[r2SCAN+rVV10 on rescaled PBEsol geometries] W (tungsten) (Im-3m, no. 229), Mn solute atom at the (110) surface, unreconstructed vicinal (5 4 -1) surface, steps along [1-11], terrace width 11.6 Å, one Mn per 8.2 Å of step length, Mn substituting for a surface-layer W atom at the foot of the step (remark: relaxed with another moment than this method's): magnetic moment of Mn = 3.0 μB
[GGA-PBEsol] Rh (rhodium metal) (Fm-3m, no. 225), Mn solute atom at the (111) surface, substitutional Mn in the topmost Rh layer midway between close-packed steps (type B, triangular microfacet), Mn–Mn spacing 8.0 Å in the step direction, unreconstructed vicinal (332) with 12.3 Å terraces: magnetic moment of Mn = 3.5 μB
[optB86b-vdW on r2SCAN geometries] MoP (molybdenum phosphide) (P-6m2, no. 187), Mn diffusion by exchange with a vacancy, substituting for Mo, as a complex with a vacant Mo site: magnetic moment of Mn (at the transition state) = 1.71 μB
[r²SCAN] Ir (iridium) (Fm-3m, no. 225), Mn_Ir + C_i defect complex, 3.37 Å pair in a 108-site cell, 3 host atoms common to both first shells, C–Ir coordination number 6: magnetic moment of Mn = 3.63 μB, magnetic moment of C = 0.00 μB